Simulation summary

According to r2SCAN+rVV10, hexafluoroacetylacetone (enol) adsorbed on Si(110), with one H on each top Si atom (coverage 0.80 per nm², intact) (remark: at best metastable, as a reacted form is lower in r2SCAN+rVV10) has an adsorption-induced deformation energy of the surface of 0.01 eV, an E(adsorbate in adsorbed geometry) − E(relaxed free adsorbate) of 0.01 eV, an interaction energy (E_int) of the distorted fragments, adsorbate and surface of -0.47 eV and a nonlocal correlation contribution to the adsorption energy (dispersion) of -0.34 eV. At the r2SCAN+rVV10 level, RuCp2 adsorbed on bare tetragonal SrTiO3(001), TiO2-ended (molecular adsorption, coverage 0.83 nm⁻²) (remark: the real surface's reconstruction is left out) shows an adsorption-induced deformation energy of the surface of 0.06 eV, an E(adsorbate in adsorbed geometry) − E(relaxed free adsorbate) of 0.05 eV, an interaction energy (E_int) of the distorted fragments, adsorbate and surface of -1.02 eV and a nonlocal correlation contribution to the adsorption energy (dispersion) of -0.51 eV. At the r2SCAN+rVV10 level, MgCp2 adsorbed on Ge(100)-(2×1), with one OH and one H on each dimer, and every OH on the same side of the row (molecular adsorption, coverage 0.78 nm⁻²) (remark: partly dissociated, with a bond stretched by over 18%) shows an adsorption-induced deformation energy of the surface of 0.52 eV, an E(adsorbate in adsorbed geometry) − E(relaxed free adsorbate) of 1.61 eV, an interaction energy (E_int) of the distorted fragments, adsorbate and surface of -3.12 eV and a nonlocal correlation contribution to the adsorption energy (dispersion) of -0.61 eV. According to r2SCAN+rVV10, NH2 adsorbed on bare Nb(110) (coverage 0.81 per nm², intact) has an adsorption-induced deformation energy of the surface of 0.11 eV, an E(adsorbate in adsorbed geometry) − E(relaxed free adsorbate) of 0.01 eV, an interaction energy (E_int) of the distorted fragments, adsorbate and surface of -4.11 eV, a nonlocal correlation contribution to the adsorption energy (dispersion) of -0.16 eV, a ΔZPE of adsorption of 0.12 eV and a highest adsorbate harmonic frequency of 3397 cm⁻¹. According to r2SCAN+rVV10, adsorbed ZrCl₄ on β-Si₃N₄(0001) with surface Si–H and NH densities of 6.0 and 6.0 nm⁻² (molecular adsorption, coverage 0.67 nm⁻²) has an adsorption-induced deformation energy of the surface of 0.06 eV, an E(adsorbate in adsorbed geometry) − E(relaxed free adsorbate) of 0.16 eV, an interaction energy (E_int) of the distorted fragments, adsorbate and surface of -0.89 eV, a nonlocal correlation contribution to the adsorption energy (dispersion) of -0.38 eV, a ΔZPE of adsorption of 0.02 eV and a highest adsorbate harmonic frequency of 415 cm⁻¹. At the r2SCAN+rVV10 level, InMe3 adsorbed on fluorinated bixbyite Y2O3(111), with 9.3 F per nm² (molecular adsorption, coverage 0.52 nm⁻²) (remark: one of several forms of this termination) shows an adsorption-induced deformation energy of the surface of 0.18 eV, an E(adsorbate in adsorbed geometry) − E(relaxed free adsorbate) of 0.21 eV, an interaction energy (E_int) of the distorted fragments, adsorbate and surface of -1.80 eV and a nonlocal correlation contribution to the adsorption energy (dispersion) of -0.39 eV. According to r2SCAN+rVV10, MoCl5 adsorbed on bare GaN(10-10) (coverage 1.01 per nm², intact) (remark: partly dissociated, with a bond stretched by over 18%; at best metastable, as a reacted form is lower in r2SCAN+rVV10) has an adsorption-induced deformation energy of the surface of 2.01 eV, an E(adsorbate in adsorbed geometry) − E(relaxed free adsorbate) of 4.65 eV, an interaction energy (E_int) of the distorted fragments, adsorbate and surface of -11.31 eV, a nonlocal correlation contribution to the adsorption energy (dispersion) of -0.72 eV, a ΔZPE of adsorption of 0.03 eV and a highest adsorbate harmonic frequency of 379 cm⁻¹. According to r2SCAN+rVV10, ZrCp(NMe2)3 adsorbed on bare hexagonal La2O3(0001) (molecular adsorption, coverage 0.83 nm⁻²) has an adsorption-induced deformation energy of the surface of 0.60 eV, an E(adsorbate in adsorbed geometry) − E(relaxed free adsorbate) of 1.55 eV, an interaction energy (E_int) of the distorted fragments, adsorbate and surface of -4.49 eV and a nonlocal correlation contribution to the adsorption energy (dispersion) of -1.07 eV.